According to LAK on r²SCAN geometries, a Ga atom (bonded to 4 O at 1.82 to 1.87 Å) (the lower in coupling of 2 such) in reduced-density amorphous InGaZnO<sub>4</sub> (ρ = 5.53 g cm⁻³) (pristine, quenched model 2) (remark: such values missed their lab check; a learned potential made the glass; the sign means little, as η is near 1) has a quadrupole coupling C_Q of ⁷¹Ga of -18.5 MHz.

At the ωB97M-V//r²SCAN+rVV10 with a CCSD(T) cluster correction level, the reaction O-H* + SiMe3(NEt2) → O-SiMe3* + HNEt2 (SiMe3(NEt2) = (diethylamino)trimethylsilane) on amorphous SiO2 with 4.1 OH per nm² (1.45 nm² cell) (remark: r2SCAN+rVV10 missed its lab check on barriers; one patch of a glass that a learned potential made; the reference surface relaxed to a lower form; the slab has a lower form) shows a transition-state energy (relative to the separated reactants) of -0.67 eV and a largest barrier from a minimum on the path itself of 0.54 eV.